Computed values

| Crystal | Symmetry | Case | Method | Remark | Formation energy per atom [eV/atom] |
|---|---|---|---|---|---|
| PbHgSSe | P4/mmm | - | AM05 | - | -0.25 |
| S3SeSn2 | No. 8 | 33% unlike-species pairs, Cm ordering | PBE+D3(BJ) | - | -0.50 |
| AuCuPdSn | No. 25 | - | DFT (PBE) | doubtful: it includes the strain energy of another functional's geometry | -0.18 |
| CdMg3Te6Zn2 | No. 156 | - | MS2 | doubtful: it includes the strain energy of another functional's geometry | -0.65 |
| CsCuO | No. 63 | - | DFT (PBEsol) | - | -0.99 |
| NbO6Sr2Zr | No. 123 | - | r2SCAN meta-GGA | - | -3.30 |
| BN2Sc | No. 25 | - | PET-MAD-S 1.6 (machine-learned potential) | doubtful: it includes the strain energy of another functional's geometry | -0.89 |
| CuI6Na2Sb | No. 83 | - | r2SCAN meta-GGA | doubtful: it includes the strain energy of another functional's geometry | -0.76 |
| Hf3Ti2N5 | Immm | - | DFT (PBE) | - | -1.71 |
| Ge4SiSn2Zr | No. 8 | 0% unlike-species pairs, Cm ordering | DFT (PBEsol) | - | 0.06 |
| LuNbO8Si2 | No. 119 | - | SevenNet-l3i5+D3(BJ) (machine-learned potential) | - | -2.96 |
| Hf4ZrC2N3 | Imm2 | - | MACE-MPA-0 (machine-learned potential) | - | -1.53 |
| Al2B2N3P | No. 25 | - | DFT-LDA | - | -0.85 |
| HfSSe3Sn | No. 6 | - | PBE+D3(BJ) | - | -0.87 |
| CoAu3 | Pm-3m | - | PET-OMat-S (machine-learned potential) | not the ground state | 0.21 |
| Hg3S2Se | No. 8 | - | r2SCAN meta-GGA | doubtful | -0.20 |
| NiPSiZr2 | No. 12 | - | DFT (PBE) | - | -1.07 |
| Ca2CuNiO6 | No. 123 | - | DFT (PBEsol) | - | -1.49 |
| N2WZr | No. 187 | - | DFT (PBEsol) | - | -0.93 |
| Ag3CuNi2Sn2 | No. 6 | - | DFT-LDA | doubtful: it includes the strain energy of another functional's geometry | 0.05 |
| C5Nb3Ta2 | No. 71 | - | DFT (PBEsol) | - | -0.66 |
| GeSSe | P3m1 | - | PBE+D3(BJ) | - | -0.23 |
| Ni4SeTe3 | No. 164 | 50% unlike-species pairs, P-3m1 ordering | optB86b-vdW | doubtful: it includes the strain energy of another functional's geometry | -0.20 |
| CdMg2S4Zn | No. 123 | - | DFT (PBEsol) | - | -1.00 |